{"formula": "Co3NiCu3", "sg": "R3m", "case": "Mn_{Co} (site 3 of 3), 16.7% Mn doping", "xc": "DFT (PBEsol)", "unit cell dimension a [Å]": 2.464, "unit-cell parameter c [Å]": 43.27, "doped-site bond distance d_avg, averaged over the 12 nearest neighbours [Å]": 2.507, "per-atom volume change ΔV/V_0 [%]": 0.466}
{"formula": "Pd8Si", "sg": "I4/mmm", "xc": "SOGGA", "density of electronic states g(E) within roughly 0.4 eV on either side of the Fermi level [states/eV per atom]": 0.971}
{"formula": "Al", "sg": "I4/mmm", "case": "(110) surface plane, 16.0 Å thin film", "experimental value": "Al (Fm-3m): mean surface energy = 0.98 J/m² (crystal-vapor)", "xc": "DFT (PBEsol)", "surface energy σ [J m⁻²]": 1.09}
{"formula": "GaSb", "sg": "R-3m", "case": "(0001) surface plane, 14.2 Å thin film", "xc": "HSE12s", "density of electronic states g(E) within roughly 0.2 eV on either side of the Fermi level [states/eV per atom]": 0.523}
{"formula": "NbMoSeTe3", "sg": "P3m1", "case": "Sb_{Nb}, on 1 of 4 sublattice sites", "xc": "DFT (PBEsol)", "density of electronic states g(E) within roughly 0.4 eV on either side of the Fermi level [states/eV per atom]": 0.373, "total spin moment per cell [Bohr magnetons]": 0.000, "largest single-site spin moment (m_max) [Bohr magnetons]": 0.000}
{"formula": "inverse perovskite Rb3AuO", "case": "neutral H_{i}, 40-atom simulation cell", "xc": "r2SCAN+D3(BJ)", "remark": "doubtful", "total spin moment per cell [Bohr magnetons]": 1}
{"formula": "Ge2N2O", "sg": "Cmc2_1", "case": "P_{N}, 4.17% P doping", "xc": "HSE06 hybrid DFT", "unit cell dimension a [Å]": 9.374, "lattice parameter b [Å]": 5.809, "unit-cell parameter c [Å]": 5.164, "doped-site bond distance d_avg, averaged over the 3 nearest neighbours [Å]": 2.234, "per-atom volume change ΔV/V_0 [%]": 1.156}
{"formula": "Pb4Se3Te", "sg": "Imm2", "case": "Sb_{Pb} (site 2 of 3), on 1 of 16 sublattice sites", "xc": "PET-OMAD-S (machine-learned potential)", "substitution energy E_sub [eV]": 0.91}
{"formula": "SnIn2GeP4", "sg": "Fmm2", "xc": "r2SCAN meta-GGA", "density of electronic states g(E) within roughly 0.4 eV on either side of the Fermi level [states/eV per atom]": 0.127}
{"formula": "Sc7P3", "sg": "P6_3mc", "case": "W_{Sc} (site 1 of 3), on 1 of 28 sublattice sites", "xc": "r2SCAN meta-GGA", "substitution energy E_sub [eV]": 1.00}
{"formula": "Sc3Zr", "sg": "C2/m", "case": "Ti_{Sc} (site 1 of 3), on 1 of 24 sublattice sites", "xc": "DFT (PBEsol)", "density of electronic states g(E) within roughly 0.4 eV on either side of the Fermi level [states/eV per atom]": 1.462}
{"formula": "Hf4AlP", "sg": "P4/mcc", "case": "(101) surface plane, 6.1 Å thin film", "xc": "r2SCAN meta-GGA", "surface energy σ [J m⁻²]": 2.07}